Computed values

1. monoclinic hafnium oxide, Sc_{Hf}-H_{i} associate, charge -1, spin 1/2, about C1 symmetry, nucleus: Hf with 7 O at 2.04 to 2.26 Å, 5.79 Å from the atom with the most spin: HSE06 (remark: hardly checked against measurements for such a metal; this charge is never the stable one; the orbital term is left out, and may be large; the isotropic part lacks core polarization) principal ¹⁷⁷Hf hyperfine value (smallest in size) 21.2 MHz, principal ¹⁷⁷Hf hyperfine value (middle in size) 22.3 MHz, principal ¹⁷⁷Hf hyperfine value (largest in size) 22.9 MHz
2. gas-phase ligand exchange via proton transfer Ti(CH3)Cl3 + HN(CH3)2 → Ti(N(CH3)2)(CH3)Cl2 + HCl: transition-state theory with Eckart tunneling on PW6B95-D3(BJ)//ωB97X-D3(BJ) (remark: the same calculation in ωB97M-V missed its lab check on rates) log10 of the rate constant in cm³ molecule⁻¹ s⁻¹ (100 °C, high-pressure limit) -21.9, log10 of the rate constant in cm³ molecule⁻¹ s⁻¹ (200 °C, high-pressure limit) -20.3, log10 of the rate constant in cm³ molecule⁻¹ s⁻¹ (300 °C, high-pressure limit) -19.2, log10 of the rate constant in cm³ molecule⁻¹ s⁻¹ (400 °C, high-pressure limit) -18.4
3. Zn:ZrO2 in the antipolar Pbca phase, 3.12 cation% Zn, with compensating V_O on 1.56% of O sites, in-plane cell vectors of the polar phase's (111) plane scaled by +2% biaxial strain, own orientation of lowest energy, one special quasi-random Zr31ZnO63 cell: HSE06 on r²SCAN+rVV10 geometries (remark: not checked against measurements) theoretical band gap (counting any defect levels) 5.0 eV
4. gaseous Sc(tBu)Cl2⁻, doublet, anion of: (tert-butyl)dichloroscandium: ωB97X-D3(BJ) Hirshfeld charge on the Sc atom 0.24 e, Hirshfeld charge on the tert-butyl ligand -0.43 e, Hirshfeld charge on each Cl atom -0.40 e, Hirshfeld spin population on the Sc atom 0.91, Hirshfeld spin population on the tert-butyl ligand 0.05, Hirshfeld spin population on each Cl atom 0.02
5. Hdmap adsorbed on Al/Cu-terminated η2-CuAl(001) (axes b < c < a), Hdmap: 1-dimethylamino-2-propanol: optB88-vdW//rev-vdW-DF2 (remark: the same calculation in rev-vdW-DF2 missed its lab check on binding energies) harmonic free energy of adsorption at 10 Pa (200 °C) -0.15 eV, harmonic free energy of adsorption at 10 Pa (300 °C) 0.14 eV, harmonic free energy of adsorption at 10 Pa (400 °C) 0.42 eV
6. NH2 adsorbed on Ru(0001) precovered with 9.8 CO per nm², 1.02 nm² cell: rev-vdW-DF2 net Bader charge on the adsorbate -0.22 e, work function change on adsorption -0.25 eV, highest harmonic wavenumber of the adsorbate 3369 cm-1
7. single gas-phase pair of neutral Lu atoms, lowest-energy electronic solution found, head-on encounter, energy as E_CM: scalar-relativistic LDA (remark: not checked against measurements) distance of closest approach (at 1000 eV) 0.744 Å, distance of closest approach (at 3000 eV) 0.566 Å
8. monoclinic (P21/c) HfO2 with Er on 6.25% of the cation sites and compensating vacancies on 1.56% of the O sites, clamped to the polar phase's (001) plane at -2% biaxial strain, in its own lowest orientation, one quasi-random Hf30Er2O63 cell: PBEsol (remark: not checked against measurements) energy relative to the polar Pca21 film -34.9 meV per formula unit
9. monolayer hexagonal BN (h-BN), freestanding, one impact of a neutral 15 eV Ar atom, incident along the normal, aimed at a point 0.1 Å from the highest B atom, on a line that passes 0.10 Å from B at the top and 1.38 Å from N at the top, slab at 0 K, at the moment of the greatest force on the projectile: RPBE on r²SCAN geometries (remark: not checked against measurements; one trajectory, not a mean) potential energy (relative to the slab at rest and the projectile far away) 9.10 eV
10. 3C-silicon carbide (space group F-43m, no. 216), B_{C}-B_{C} associate, 3C polytype, charge -1, spin 1/2, about C2v symmetry, nucleus: B with 4 Si at 1.92 to 1.97 Å, part of the defect and with the most spin, mean of 2 alike: r²SCAN on HSE06 geometries quadrupole coupling eQVzz/h of ¹¹B 1.38 MHz, net spin on the atom (in its Voronoi cell) 0.233 electrons
11. Ga2O3 in the amorphous phase, H atom (neighbours Ga at 1.54 Å (which has 3 O), Ga at 1.93 Å (4 O); nearest O at 2.38 and 2.50 Å) at an O vacancy with one H 2.9 Å away (charge 0; as H on metal; the missing O was bonded to 3 Ga; the metals nearest to the vacant site are Ga at 1.4 Å, Ga at 1.8 Å, Ga at 2.6 Å, Ga at 3.4 Å and Ga at 3.5 Å): LAK on r²SCAN geometries (remark: a learned potential made the glass; this form is never the stable one in HSE06) net s spin on the atom (in its PAW sphere) 0.001 electrons
12. zinc-blende GaP (space group F-43m), Sc migration by the vacancy mechanism, path: the lowest for long-range travel, on Ga's site, paired with a vacancy of Ga, charge -3: PBEsol (remark: not checked against measurements) migration barrier 1.88 eV